When KZnP in P63/mmc is calculated with the study of doping limits (r²SCAN, against HSE06's band edges), the p-type dopability limit above the valence band edge is -0.76 eV and the n-type doping limit below the CBM is -0.38 eV.